r²SCAN run on α-Al2O3 in R-3c, #167, fluorine-hydrogen pair (F_O–H_i), charge 0, C1 symmetry, local vibrational mode: the 2nd highest of 3 finished: harmonic wavenumber = 1376 cm-1, harmonic wavenumber (80-site cell, one k-point) = 1369 cm-1, harmonic wavenumber (D in place of the defect's H) = 1012 cm-1
HSE06+D3(BJ)//r²SCAN+rVV10 run on a 2-atom Rh cluster on α-cristobalite SiO2(101) with 2.4 OSiMe3 and 2.4 OH per nm², lowest form found, unreacted with the surface (remark: the same calculation in r2SCAN+rVV10 missed its lab check; may include a change of the surface itself; an atom lies within the surface; rests on an intact structure that is metastable against reacting with the surface; the flat form isn't level) finished: binding energy per atom against free atoms (positive if bound) = 1.78 eV